Computed values

Crystal	Space group	System	Theory	Remark	Result
3C-carborundum	F4̄3m	zinc substituting for silicon, charge -2	r²SCAN + T-matrix	not checked against measurements; the defect's scattering is probably a little low; a weak resonance can come from the cell's size	frequency of resonant phonon scattering 5.3 THz
intermediate that forms as HF cleaves the V–O bond of an aqueous VO(OH)₂-OVO(OH)₂ cluster representing V₂O₅	-	3 further explicit waters, etchant at 1 mol/L, a path on which the metal first binds the new group; at this point: with the bond whole and a new group other than water on the metal	B3LYP-D4/C-PCM	-	d(V–O) for the bond to the leaving group 1.818 Å; interatomic distance between V and F in the new bond 1.791 Å; new bond–leaving group bond angle 110 deg
Ru (0001), bare	-	reaction C2H5S* + H2 → EtSH + H* at a full inhibitor layer of ethanethiol (bound by EtSH → C2H5S* + ½ H2; 6.3 per nm²), 1.57 nm² cell	RPBE//r²SCAN+rVV10	r2SCAN+rVV10 missed its lab check on layers' densities and losses; a lower path may exist	Ea from the adsorbed state 1.12 eV; saddle-point energy relative to the isolated reactants 1.15 eV; maximum activation energy from any minimum along the reaction path 1.01 eV
gas-phase reaction Pt(CH3)2(cod) → Pt(CH3)(cod) + CH3	-	cod: 1,5-cyclooctadiene	CCSD(T)//PBE0-D3(BJ)	not checked against measurements	ΔH_298K of reaction 300.9 kJ/mol
ZrNi₂Al₅	I4/mmm	-	r²SCAN + spin-orbit coupling + Boltzmann transport	the same calculation in r2SCAN missed its lab check	ρph along the a axis at 295 K 11.0 micro-ohm cm; ρph along the c axis at 295 K 25.4 micro-ohm cm; orientationally averaged phonon-limited resistivity at 295 K 13.6 micro-ohm cm
Ruddlesden-Popper Sr4Ti3O10	-	(001) film clamped to the lattice of SrVO3, space group Cmce, the ideal Ruddlesden-Popper cell's axes a ≤ b	PBEsol on r²SCAN+rVV10 geometries	this method missed its lab check	a-axis high-frequency permittivity ε∞ 5.80; high-frequency dielectric constant along b 5.80; ε∞ along c 5.45
InGaZnO₄ in the amorphous state	-	O atom (bonded to 1 In, 1 Ga and 2 Zn; 3.89 Å from the defect) at interstitial H (charge -1; as H on metal; nearest metals Ga at 1.6 Å, Zn at 1.8 Å, Zn at 2.9 Å, Zn at 3.2 Å and Zn at 3.3 Å)	DFT (r2SCAN)	not checked against measurements; a learned potential made the glass; the structure isn't a minimum in HSE06; usually not the lowest form at this charge; without the cell's charged background, about 0.2 eV higher per unit of positive charge; with the core hole its sign may differ	O 1s binding energy shift in the initial-state approximation, relative to the O mean in the pristine film 0.05 eV; initial-state O 1s core-level shift (CLS) from the same atom's binding energy in the pristine structure 0.01 eV
interstitial H near the interface of nitrided SiO2 on 4H-SiC(11-20)	-	1.5 Å into the 4H-SiC from interface 2, bonded to 1 N at charge +1, bonded to 2 Si at charge -1	hybrid DFT (HSE06)	one site in one model; a metastable level; this method missed its lab check; includes rebonding	fixed-geometry 0 → +1 level above the valence-band edge of 4H-SiC 0.46 eV; E_relax after vertical transition (0 → +1) 1.63 eV; ΔQ (+1/0) 6.9 amu^½ Å
bare GaAs(110)	-	Si atom (in ClH2Si; bonded to 2 H and Cl, and to As of the surface) of reacted SiH2Cl2 (split into ClH2Si (on As) and Cl (on Ga)), coverage 0.74 per nm²	PBEsol ΔSCF on r²SCAN+rVV10 geometries	its lab check passed, but had no case like this; other products may be lower	binding energy Eb of the silicon 2p3/2 level with respect to the vacuum level of the surface without adsorbates (calibrated to one measured line) 106.26 eV
MoCl₅/Rh(111), clean surface	-	coverage 1.01 per nm², intact	r²SCAN+rVV10	the clean slab may have lower forms	Bader net charge on the adsorbed molecule or its fragments -0.73 e; ΔΦ 0.54 eV; adsorbate spin magnetic moment from Hirshfeld partitioning (absolute value) 1.29 μ_B
In₂O₃ in the amorphous state	-	hydroxyl's O at interstitial H (charge -1; with two electrons trapped on metals)	HSE06 on r²SCAN geometries	such values missed their lab check; a learned potential made the glass; most sites may ionize in a larger cell; some sites aren't minima in HSE06; most sites include a lasting rearrangement of the glass; most sites are probably less stable than at charge +1	mean absolute nuclear quadrupole coupling constant C_Q of oxygen-17 across 16 sites 4.98 MHz; ¹⁷O NMR quadrupolar coupling magnitude abs(C_Q), lowest of 16 sites 3.32 MHz; ¹⁷O C_Q magnitude (max of 16 sites) 6.31 MHz; site-to-site variation in the absolute ¹⁷O quadrupole coupling constant C_Q (1σ, 16 sites) 0.89 MHz
gaseous pyrazole⁺	-	doublet, cation of: pyrazole	ωB97X-D3(BJ)	-	Hirshfeld spin density on the nitrogen bearing no hydrogen atoms 0.25; NH group Hirshfeld spin population 0.09
Ti₂AlC	P6₃/mmc	interstitial hydrogen, most stable site, H next to 1 Al and 3 Ti, H taken from H2 gas	DFT (r2SCAN)	not checked against measurements	energy of solution ΔE_sol (ZPE not included) -0.31 eV; heat of solution with zero-point correction -0.20 eV
OH-terminated m-HfO₂(1̄11) (terminal OH: 2.3 nm⁻², bridging OH: 2.3 nm⁻²)	-	S atom (in CH3O3S; bonded to 3 O and C) of the adsorbed product of the step OH* + MeSO3H → O3SMe* + H2O, coverage 0.76 per nm²	r²SCAN on r²SCAN+rVV10 geometries	the product may have lower forms	S Bader charge (ground state) 3.22 e; Bader atomic charge q(S) in the core-hole final state, hole charge counted 2.39 e; increase in the adsorbate's Bader electron population with the core hole (an overestimate of the charge transfer) 0.16
the gas-phase dissociative ionization e⁻ + Ca(O2CH)2 → Ca(O2CH) + O2CH⁺ (rearranged) + 2 e⁻	-	-	B2GP-PLYP-D3(BJ)//ωB97X-D3(BJ)	not checked against measurements	thermochemical onset at 0 K 13.26 eV
α-cristobalite SiO2(101) with 4.9 single silanols per nm²	-	O atom (in C2H6O2Si; bonded to C and Si; accepting an H bond from O; one of 2 alike) of the adsorbed product of the step O-Si(nPr)(OMe)2* + H → O-Si(OMe)2* + C3H8 (earlier: Si(nPr)(OMe)3 binds at O-H and loses OMe as MeOH), coverage 0.61 per nm²	PBEsol ΔSCF on r²SCAN+rVV10 geometries	not checked against measurements; the product may have lower forms	core-level O 1s binding-energy shift (relative to O bonded to C and Si in gaseous Si(nPr)(OMe)3) 0.61 eV
Mo₃B₂	P4/mbm	-	r²SCAN + spin-orbit coupling + Boltzmann transport	the same calculation in r2SCAN missed its lab check	ρph along the a axis at 295 K 19.2 micro-ohm cm; ρph along the c axis at 295 K 28.1 micro-ohm cm; orientationally averaged phonon-limited resistivity at 295 K 21.5 micro-ohm cm
amorphous In-Ga-Zn oxide (In:Ga:Zn = 4:1:1)	-	O atom (bonded to 3 In and 1 Zn at 2.03 to 2.31 Å), defect-free, quenched sample 2	HSE06 on r²SCAN geometries	such values missed their lab check; a learned potential made the glass	¹⁷O quadrupolar coupling constant C_Q 2.87 MHz
one-monolayer-thick SnS nanosheet adopting the SnS structure type	-	at +2% biaxial strain, uniform polarization reversal at fixed lattice	DFT (LDA)	not checked against measurements	energy barrier ΔE for ferroelectric switching 4.05 meV per 4-atom cell
second saddle point on the path by which F⁻ cleaves the Si–O bond of the SiO₂ model compound Si(OH)₃-OSiH₃ in water	-	3 further explicit waters, etchant at 1 mol/L, associative path; at this point: Si-O breaks	ωB97M-V/SMD//B3LYP-D4	-	Si(central)–O(leaving) Wiberg index 0.20; net atomic charge of the silicon centre from intrinsic atomic orbitals 1.94 e; IAO charge on the leaving O -1.04 e
electron-induced loss of a singly charged chlorine cation from gas-phase YCl₂I leaving neutral YClI and 2 free electrons	-	-	ωB97M-V//ωB97X-D3(BJ)	not checked against measurements	thermochemical onset at 0 K 18.35 eV
one Sb atom on free-standing graphene with a single C vacancy whose 3 rim atoms are replaced by N	-	-	rev-vdW-DF2 on r²SCAN+rVV10 geometries	the same calculation in r2SCAN+rVV10 missed its lab check	adsorption energy at the most stable site, relative to the isolated atom (positive = bound) 2.61 eV; energy at the penetration transition state, referenced to the free atom 1.92 eV; energy of the lowest-energy site referenced to the adatom on the pristine sheet -2.43 eV; relative energy of the pass-through transition state (zero: adatom on pristine sheet) 2.10 eV
amorphous mixed oxide of indium, gallium and zinc in the atomic proportions 5:1:6	-	O atom (bonded to 1 Ga and 2 Zn; 1.99 Å from the defect) at interstitial H (charge +1; as a hydroxyl; nearest metals Zn at 2.6 Å, Ga at 2.7 Å, Zn at 2.8 Å, Zn at 2.8 Å and In at 2.9 Å)	HSE06 on r²SCAN geometries	such values missed their lab check; a learned potential made the glass	¹⁷O quadrupolar coupling constant C_Q -2.66 MHz
HfCuSiAs	P4/nmm	r2SCAN structure	PBEsol + Boltzmann transport with a constant mean free path	not checked against measurements	three-axis-averaged transverse orbital Δρ/ρ(0) at Bℓ = 100 T nm (ℓ the mean free path) 2.5 %; three-axis-averaged transverse orbital Δρ/ρ(0) at Bℓ = 1000 T nm (ℓ the mean free path) 94 %; longitudinal orbital MR (three-axis average, field × mean free path = 100 T nm) 1.5 %; longitudinal orbital MR (three-axis average, field × mean free path = 1000 T nm) 46 %
reaction MoH2Cp2* → MoHCp2* + H* on Si-terminated tetragonal MoSi2(112) precovered with 15.7 Si per nm²	-	1.65 nm² cell	r²SCAN+rVV10//rev-vdW-DF2	the same calculation in rev-vdW-DF2 missed its lab check on clean surfaces' barriers; the barrier may be far too high, as the path may not begin at the reactant's lowest pose; the search may have missed a lower arrangement of the layer; the layer is metastable	transition-state energy relative to the gas-phase reactant -0.78 eV
BaIn₂	Imma	r2SCAN structure, axes a < b < c	PBEsol + Boltzmann transport with a constant mean free path	the same calculation in r2SCAN missed its lab check	weak-field ordinary Hall coefficient at 295 K with the magnetic field along the a axis 3.61 ×10⁻¹⁰ m³/C; ordinary Hall coefficient R0 at 295 K in a weak field parallel to b (negative for electron-like carriers) 8.17 ×10⁻¹⁰ m³/C; low-field ordinary Hall coefficient RH at 295 K for B ∥ c 2.96 ×10⁻¹⁰ m³/C; orientation-averaged normal Hall coefficient at 295 K (low field, negative for n-type conduction) 4.91 ×10⁻¹⁰ m³/C
the aqueous equilibrium [Pd(NH3)2(H2O)2]²⁺ ⇌ [Pd(NH3)2(OH)(H2O)]⁺ + H⁺	-	-	PBE0-D3(BJ)/SMD//B3LYP-D4 with no outer waters and a literature proton hydration energy	the same calculation in ωB97M-V/SMD missed its lab check; the method's mean absolute error on like measurements is 4.1 log units	−log Ka at 25 °C 5.0
[TiOF₂(OH)₂]²⁻ anion in water	-	distorted square pyramidal, singlet	B3LYP-D4/C-PCM with no outer waters	-	harmonic frequency of the highest-energy normal mode 3814 cm-1
hcp rhenium	-	-	hybrid DFT (HSE06)	not checked against measurements; the lattice has imaginary phonons at 295 K in one or more functionals	SF, summed over both spins 48.4 Å⁻²; mean Fermi velocity vF 8.07 ×10⁵ m/s; electronic density of states at the Fermi energy, N(EF) 0.591 states/(eV atom)
Hf₃Si₂	P4/mbm	r2SCAN structure	LAK + Boltzmann transport with a constant relaxation time	the same calculation in r2SCAN missed its lab check on Hall coefficients for a constant mean free path; a component's sign depends on the scattering that is assumed	weak-field ordinary Hall coefficient at 295 K with the magnetic field along the a axis -1.25 ×10⁻¹⁰ m³/C; low-field ordinary Hall coefficient RH at 295 K for B ∥ c 3.80 ×10⁻¹⁰ m³/C; orientation-averaged normal Hall coefficient at 295 K (low field, negative for n-type conduction) 0.430 ×10⁻¹⁰ m³/C
CH₂N* dissociation into CH₂* and N* on the N-terminated ε-TaN(101̄1) surface	-	-	optB88-vdW//rev-vdW-DF2	not checked against measurements	ΔEr (each adsorbed species calculated separately) -0.48 eV
adsorbed SiI₂OC(CH₃)(CHC(CH₃)(O)) on IrSi(011) (Si termination, lattice parameters b < a < c)	-	-	optB88-vdW//rev-vdW-DF2	the same calculation in rev-vdW-DF2 missed its lab check	formation energy relative to CH₄(g), H₂O(g), SiH₄(g), HI(g) and H₂(g) -0.22 eV